formula; symmetry; theory; bulk modulus [GPa]
half-Heusler TiCoSb; F-43m; vdW-DF2; 114